Computed values

Q: What does r2SCAN+rVV10 give for wurtzite Ga0.75Sc0.25N alloyed with Lu at 2.08% of the cation sites (no applied stress, one SQS realization with cell contents Ga35Sc12LuN48) (remark: not checked against measurements)?
A: The a-axis length is 3.277 Å and the c lattice parameter is 5.200 Å.

Q: What does r2SCAN ΔSCF on r2SCAN+rVV10 geometries give for an In atom (in C2H7InNO; bonded to O and N, and to 2 O of the surface) of the adsorbed product of the step O-In(NMe2)2* + H2O → O-In(NMe2)(OH)* + HNMe2 (earlier: In(NMe2)3 monomer binds at O-H and loses NMe2 as HNMe2) on amorphous InGaZnO4 with 6.9 OH per nm² (coverage 0.86 per nm²) (remark: its lab check passed, but had no case like this; one small patch, and a learned potential made the glass; the surface is metastable, as it has a lower form; the product may have lower forms)?
A: The In 3d5/2 chemical shift referenced to the substrate's own In 3d5/2 line is 0.92 eV, the In 3d5/2 BE shift from the substrate line (initial-state part only) is 0.62 eV and the final-state contribution to the In 3d5/2 core-level shift relative to the substrate peak is 0.30 eV.

Q: What does ωB97M-V//r2SCAN+rVV10 give for the reaction O-H* + HfCp(NMe2)3 → O-Hf(C5H5)(NMe2)2* + HNMe2 (HfCp(NMe2)3 = (cyclopentadienyl)tris(dimethylamido)hafnium) at a full inhibitor layer of pyrrole (bound by pyrrole + OH* → C4H4N* + H2O; 3.3 per nm²), less one molecule per cell, on amorphous HfO2 film surface with an areal OH density of 6.7/nm² (in-plane cell area 1.19 nm²) (remark: not checked against measurements; an unconfirmed saddle; one patch of a glass that a learned potential made)?
A: The transition-state energy relative to the separated reactants is 0.03 eV, the activation energy from the adsorbed state is 1.53 eV and the change in transition-state energy due to the inhibitor (inhibited − uninhibited, most favorable site on each) is 1.84 eV.

Q: What does rev-vdW-DF2 give for the adsorbed O atom on suspended monolayer GeS with the puckered, black-phosphorus-like structure (remark: the same atoms are lower as another defect; one charge is never the lowest in HSE06 (negative U); such values missed their lab check)?
A: The (1−/0) level relative to the valence band maximum is 1.62 eV, the (1−/0) level's depth below the conduction band minimum is 0.04 eV and the (0/-1) charge transition level relative to the vacuum level is -3.54 eV.

Q: What does r2SCAN + Boltzmann transport with a constant relaxation time give for antiperovskite Sc3InN (Pm-3m) (r2SCAN structure) (remark: this method missed its lab check on Hall coefficients for a constant mean free path)?
A: The ordinary Hall coefficient for ω_cτ ≪ 1 at 295 K (R_H < 0 for electrons) is -4.25 ×10⁻¹⁰ m³/C.

Q: What does DFT (r2SCAN) give for an O atom (neighbours Ga at 1.93 Å (which has 5 O), Zn at 1.98 Å (4 O), In at 2.25 Å (5 O), In at 2.37 Å (5 O); 2.55 Å from the defect) at an O vacancy (charge 0; the missing O was bonded to 1 In, 1 Ga and 1 Zn; nearest metals Ga at 1.4 Å, In at 1.8 Å, Zn at 2.0 Å, In at 3.6 Å and In at 3.8 Å) in amorphous In-Ga-Zn-O (In:Ga:Zn = 2:1:1) (remark: such values missed their lab check; a learned potential made the glass; the sign means little, as η is near 1)?
A: The oxygen-17 quadrupolar coupling C_Q is -3.53 MHz and the electric field gradient asymmetry parameter is 0.91.

Task: estimate the HSE06 on r2SCAN+rVV10 geometries result for layered hexagonal (held flat) Al0.75Sc0.25N with B on 2.08% of the cation sites (stress-free, one quasi-random Al35Sc12BN48 cell) (remark: not checked against measurements).
Answer: ΔE_v relative to wurtzite (anion alignment) 1.34 eV and conduction band minimum relative to that of the wurtzite phase, anion-aligned -0.37 eV

Task: estimate the RPBE on r2SCAN+rVV10 geometries result for a shorted capacitor of tetragonal (P4mm) PbTiO3 (001) between RuO2-ended SrRuO3(001) electrodes (17 cation planes thick, ending in PbO, cubic perovskite SrRuO3 strained to fit the film, abrupt single-domain model, with Ba in place of all the outermost cations at its top interface, at the top electrode) (remark: the same calculation in r2SCAN+rVV10 missed its lab check; carriers spilled into the film in r2SCAN+rVV10, so barriers and fields reflect a pinned band edge, not the interface; sensitive to spin; a band edge is near the Fermi level in r2SCAN+rVV10, so carriers may spill into the film; includes any change in the interface's bonding).
Answer: n-type Schottky barrier for P away from the electrode relative to P toward it 1.61 eV

Task: estimate the rev-vdW-DF2 result for solid Pb(C6H12NS2)2 (C6H12NS2 has SMILES CCN(C(=S)[S-])C(C)C) (molecular crystal, space group C2/c, 2 formula units per primitive cell) (remark: this method missed its lab check on differences between like compounds; this functional's sublimation energies depend on the pseudopotentials).
Answer: sublimation energy at 0 K without ZPE 174.6 kJ mol⁻¹, enthalpy of sublimation at 298 K, estimated as the static sublimation energy minus 2RT 169.6 kJ mol⁻¹, energy cost of breaking up the lattice into free molecules without geometry relaxation 187.1 kJ mol⁻¹ and molecular relaxation energy (gas-phase minimum minus isolated molecule at its crystal geometry) -12.5 kJ mol⁻¹

Q: What does DFT (r2SCAN) give for the point defect Cr_{Ga} in β-Ga2O3 (Ga_oct site, q = 0, total spin moment 3 μ_B per defect)?
A: The off-centre shift of chromium relative to the lattice site is 0.05 Å.

Q: What does hybrid DFT (HSE06) give for wurtzite ZnO alloyed with Cd at 50% of the cation sites (no applied stress, one SQS realization with cell contents Zn24Cd24O48) (remark: not checked against measurements)?
A: The ε_⊥^S (static, E ⊥ c) is 9.11 and the ε_33^S (static) is 10.21.

Q: What does ωB97M-V//ωB97X-D3(BJ) give for the gas-phase release of a singly charged chlorine cation from WClBr4⁺ to form WBr4 (remark: not checked against measurements; far from the other functionals)?
A: The D(0 K) is 6.95 eV.

Q: What does scalar-relativistic ωB97M-V give for a pair of neutral Cl and Ga atoms in vacuum (state: lowest found, energy reference: free atoms) (remark: not checked against measurements)?
A: The interatomic potential energy U(r) at r = 0.2 Å is 9907.4 eV, the interatomic potential energy U(r) at r = 0.25 Å is 6138.7 eV, the interatomic potential energy U(r) at r = 0.3 Å is 3955.7 eV, the interatomic potential energy U(r) at r = 0.35 Å is 2669.9 eV, the interatomic potential energy U(r) at r = 0.4 Å is 1884.1 eV and the interatomic potential energy U(r) at r = 0.45 Å is 1379.8 eV.

Q: What does PBEsol ΔSCF on r2SCAN+rVV10 geometries give for an O atom (in CO; bonded to C, and to Mo of the surface) of reacted COS (split into CO (on Mo) and S (on Mo)) on bare Mo(110) surface (areal coverage of 0.89 per square nanometer) (remark: not checked against measurements; other products may be lower)?
A: The ΔE_B(O 1s) relative to C-bonded O in COS gas with the surface's pre-adsorption work function added is -4.58 eV.

Q: What does PBEsol on r2SCAN geometries give for Ag migration by the vacancy mechanism in CuAl2 (I4/mcm) (on Al's site, paired with a vacancy of Al, rich limits set by the pure elements or spontaneous vacancies, ignoring other compounds) (remark: the same calculation in r2SCAN missed its lab check; diffusion in real samples may be far faster)?
A: The diffusion activation energy at the equilibrium vacancy concentration under Cu-rich conditions is 1.72 eV and the diffusion activation energy at the equilibrium vacancy concentration under Al-rich conditions is 1.98 eV.

Q: What does DFT (r2SCAN) give for an O atom (bonded to 1 Ga and 3 Zn; 3.54 Å from the defect) at an O vacancy holding one H (charge -1; as H on metal; the missing O was bonded to 1 Ga and 2 Zn; nearest metals Zn at 1.8 Å, Zn at 2.1 Å, Zn at 2.7 Å, Zn at 2.7 Å and Ga at 2.9 Å) in amorphous Ga-Zn oxide (Ga:Zn = 1:5) (remark: not checked against measurements; a learned potential made the glass; metals trap two of the electrons, and in HSE06 such forms are almost never as stable as charge +1; without the cell's charged background, about 0.2 eV higher per unit of positive charge; with the core hole its sign may differ)?
A: The O 1s binding energy shift in the initial-state approximation, relative to the O mean in the pristine film is 0.42 eV and the defect-induced initial-state shift in the O 1s binding energy of the same atom is 0.04 eV.

Task: estimate the PBEsol on rescaled r2SCAN geometries result for a freestanding (110) thin film (t = 1.21 nm) of AlNi (Pm-3m) (thickness: 6 atomic layers, top-side adsorbate: ordered N at 8.6 atoms/nm², temperature: 300 K, transport direction: [001]) (remark: not checked against measurements).
Answer: Sharvin conductance per unit width 12.6 G₀/nm, conductance per unit cross-section in the ballistic limit 0.801 ×10¹⁵ S/m², per-area ballistic conductance ratio (G/A)/(G/A)_bulk 0.805, (σ/τ)/(σ/τ)_bulk at equal constant τ 0.540 and ballistic conductance ratio G/G_clean (same crystallographic direction) 0.801

Q: What does RPBE//rev-vdW-DF2 give for NH2N(a) → NHN(a) + H(a) on HfN(100)-Hf/N (remark: the program warned about an electronic state)?
A: The activation energy from the adsorbed reactant is 0.80 eV.

Q: What does hybrid DFT (HSE06) give for Fe_{i}–B_{Si} in diamond cubic Si (charge +1, spin 2, about Cs symmetry, nucleus: B with 4 Si at 2.10 to 2.17 Å and 1 Fe at 2.17 Å, part of the defect, 2.17 Å from the atom with the most spin) (remark: in a test radical the isotropic part was over 25% off the all-electron value)?
A: The isotropic ¹¹B hyperfine coupling constant is -4.57 MHz and the dipolar hyperfine coupling T of ¹¹B (A∥ = a_iso + 2T) is 0.69 MHz.

Task: estimate the ωB97M-V//r2SCAN+rVV10 result for MeSH adsorbed on bare anatase TiO2(101) (non-dissociative adsorption, θ = 0.86 nm⁻²) (remark: not checked against measurements).
Answer: adsorption energy E_ads (negative = exothermic) -0.94 eV

Task: estimate the DFT (r2SCAN) result for S at the Σ5 (310)[001] symmetric tilt grain boundary in fcc Ir (one solute atom per 0.94 nm²) (remark: not checked against measurements).
Answer: segregation energy to the free surface, referenced to a substitutional solute in bulk Ir, most favourable site on either fracture surface (negative favours segregation) -5.62 eV

Task: estimate the DFT-PBEsol result for nitrogen at the coherent interface between Rh(111) and Ru(0001) (A = 0.75 nm² per solute, coincidence lattice of 1:1 surface meshes, azimuthal rotation 0°, Ru strained by -0.6% and -0.6%) (remark: the same calculation in r2SCAN missed its lab check; an idealized interface, with no sites tried inside the Ru; the conductor would break within itself first).
Answer: Rice-Wang strengthening energy per solute atom (positive = strengthening, negative = embrittling), solute remaining on the Ru surface -2.75 eV

Q: What does r2SCAN-D4/SMD//B3LYP-D4 with 12 explicit outer waters give for the aqueous complexation reaction [Ru(NH2OH)(H2O)5]3+ + NH2OH = [Ru(NH2OH)2(H2O)4]3+ + H2O (ligand, in any protonation state: hydroxylamine) (remark: the same calculation in ωB97M-V/SMD missed its lab check; the method's mean absolute error on like measurements is 1.9 log units)?
A: The log10 of the stability constant at 25 °C is 8.8.

Task: estimate the transition-state theory on optB88-vdW//r2SCAN+rVV10 result for the reaction C2H3O2* → C2H3O* + O* at a full inhibitor layer of acetic acid (bound by AcOH → C2H3O2* + H*; 3.2 per nm²) on clean TiSi2(001) with the C54 structure (in-plane cell area 1.57 nm²) (remark: r2SCAN+rVV10 missed its lab check on layers' densities and losses; no saddle was found; the slab has a lower form).
Answer: log10 of the forward turnover frequency in s⁻¹ at 250 °C, neglecting the reverse reaction 12.3

Q: What does PBE0-D3(BJ) on r2SCAN+rVV10 geometries give for one N2 molecule in sp²-bonded amorphous BN (at one cell's bottleneck, in a ring of 8 B and 8 N atoms, centred 2.1 Å from the nearest atom of the undisturbed glass, closest contact N to B 1.97 Å) (remark: not checked against measurements; the glass is a bond-switching model; for the intact gas, which may also react with the glass)?
A: The activation energy for permeation, from the gas phase to the top of the easiest path through the glass is 1.67 eV and the percolation barrier for diffusion through the glass, measured from the deepest site is 1.56 eV.

Q: What does RPBE//rev-vdW-DF2 give for Mo(NH3)(OH)* dissociation to MoO(NH3)* and H* on the Mo/N termination of β-Mo2N(001) (remark: this method puts whole depositions too far uphill)?
A: The ΔE_rxn (species adsorbed separately) is -0.64 eV.

Q: What does r2SCAN with HSE06 band edges give for the point defect Si_{P} in zinc blende AlP (F-43m) (chemical potentials referenced to the elemental phases) (remark: not checked against measurements)?
A: The E_form (E_F at midgap) is 2.83 eV and the favored charge state for the Fermi level at the gap center is -1 e.

Q: What does PBE0-D3(BJ) give for gaseous BCl3(C2H4)?
A: The B-L bond length (L bound through Cl) is 1.738 Å, the B-L bond length (L bound through C) is 3.428 Å, the IAO partial charge of the central B atom is 0.15 e and the Q_Bader of the central B is 2.08 e.

Q: What does ωB97M-V/C-PCM//B3LYP-D4 give for the aqueous cleavage of the Si-O bond of SiF3-OPO(OH)2 (a cluster model of phosphosilicate glass) by water (helped by H3PO4) (3 extra explicit H2O, [etchant] = 1 M, associative pathway) (remark: this method missed its lab check)?
A: The reactant-complex free energy at 25 °C, referenced to the free reactants is 7.9 kJ mol⁻¹, the Gibbs energy of activation Δ‡G for TS1 measured from the isolated reactants (formation of the Si-O bond, 25 °C) is 13.1 kJ mol⁻¹, the free energy of intermediate 1 (adduct) at 25 °C with respect to the separated reactants is -3.9 kJ mol⁻¹, the ΔG of TS2 vs. separated reactants (H transfer, 25 °C) is 17.5 kJ mol⁻¹, the free energy of intermediate 2 (an adduct) with respect to the isolated reactants at 25 °C is -21.2 kJ mol⁻¹ and the ΔG‡ for Si-O bond cleavage via TS3 measured from the separated reactants at 25 °C is 6.9 kJ mol⁻¹.

Q: What does r2SCAN-D4//ωB97X-D3(BJ) give for the gas-phase dissociative electron attachment e⁻ + Mo(iPr)Cl5 → Mo(iPr)Cl4 + Cl⁻ (remark: not checked against measurements)?
A: The thermodynamic energy threshold E_thr at 0 K is -1.84 eV.

Q: What does r2SCAN+rVV10//rev-vdW-DF2 give for the reaction Ti(CH3CH(CH3)O)3(NH)* → Ti(CH3CH(CH3)O)2(NH)* + CH3CH(CH3)O* on N/Ti-terminated TiN(100) (remark: this method puts whole depositions too far uphill)?
A: The ΔE_rxn (species adsorbed separately) is 1.04 eV.

Task: estimate the DFT (r2SCAN) result for Cu solute at the (11-22)[1-100] STGB in hcp Ru (replacing Ru, 4.23 solute atoms per nm²).
Answer: minimum Cu–Ru separation 2.51 Å, q_Bader(Cu solute) 0.07 e and Δδ_n (normal expansion, relative to clean GB) -0.04 Å